Calculated properties

NaScP2S6 (Fdd2) was studied in r2SCAN, where its εs equals 7.1.
Within r2SCAN+U and HSE06, BaMn(SeO4)2 (R-3, no. 148) is found to have an εs of 8.9.
Ba2B10O17 (P-1) was studied in r2SCAN, where its εs equals 6.8.
Zn2BeO3 (Imm2, no. 44) was studied in r2SCAN, where its εs equals 8.9.
Bi2(SO4)3 (C2/c) was studied in r2SCAN, where its εs equals 19.4.
Within r2SCAN and r2SCAN+rVV10, Sr4Bi2O (I4mm, no. 107) is found to have an εs of 22.6.
CaAsS3 (P2_1/c, no. 14) was studied in r2SCAN, where its εs equals 12.2.
Within r2SCAN, KPrO2 (R-3m) is found to have an εs of 16.4.
As measured, Te (trigonal, P3121) has a static permittivity of 39.5. Within r2SCAN and r2SCAN+rVV10, tellurium (Te) (R-3, no. 148) is found to have an εs of 51.8.
Sr4Hf3IrO12 (P-1) was studied in PBEsol+U, where its εs equals 28.7.
Within r2SCAN, matteuccite (NaHSO4·H2O) is found to have an εs of 4.8.
As measured, Sr2AlNbO6 (Fm-3m) has a static permittivity of 19 (ceramic, at 8.3 GHz, sintered in oxygen). cubic double perovskite strontium aluminum niobate was studied in r2SCAN, where its εs equals 25.7.
Ag2CuTaTe4 (P-42m) was studied in r2SCAN and r2SCAN+rVV10, where its εs equals 7.9.
Within r2SCAN, Na2UTeO7 (Ama2, no. 40) is found to have an εs of 12.8.
Within r2SCAN, K2SnCl4·H2O (Pnma, no. 62) is found to have an εs of 9.9.
Ca2GeP2 (Cmc21) was studied in r2SCAN, where its εs equals 20.0.
ferric potassium sulfate (KFe(SO4)2) (C2/m, no. 12) was studied in r2SCAN+U and HSE06, where its εs equals 8.0.
Within r2SCAN and r2SCAN+rVV10, Ga2GeTe4 (I-4, no. 82) is found to have an εs of 16.1.
Within r2SCAN and r2SCAN+rVV10, Mg2CdZn2Se5 (Imm2, no. 44) is found to have an εs of 8.3.
Within r2SCAN, alpha-neodymium metaborate is found to have an εs of 8.3.
As measured, CaGe2O5 (phase not stated) has a static permittivity of 10.9 (ceramic, at 10 GHz). Within r2SCAN, post-titanite CaGe2O5 is found to have an εs of 10.1.
Within r2SCAN+U and HSE06, Co3O2(BO3) (Pbam) is found to have an εs of 9.2.
Within r2SCAN and HSE06, YAlIrO6 (P-31c, no. 163) is found to have an εs of 18.5.
Within r2SCAN and HSE06, MgPt3(SO4)6 (R3) is found to have an εs of 6.8.
BaSb (P-62m, no. 189) was studied in r2SCAN and r2SCAN+rVV10, where its εs equals 12.5.
SrMgGe2O6 (C2/c) was studied in r2SCAN, where its εs equals 9.4.
NiCr3(PO4)4 (Pm) was studied in r2SCAN+U and HSE06, where its εs equals 8.0.
Within r2SCAN, SrAl4S7 (Pmn2_1, no. 31) is found to have an εs of 10.7.
Within r2SCAN, Na5Pr4Ge4O16F (I-4, no. 82) is found to have an εs of 12.9.
Within r2SCAN and r2SCAN+rVV10, ordered Mg0.5Cd0.5Te (P-4m2, no. 115) is found to have an εs of 8.7.
As measured, FeSO4 (phase not stated) has a static permittivity of 14.2 (288 K). β-ferrous sulphate was studied in r2SCAN+U and HSE06, where its εs equals 7.7.
When PbF2 (phase not stated) is measured, the static permittivity is 26.3 (298 K). α-lead difluoride was studied in r2SCAN, where its εs equals 39.9.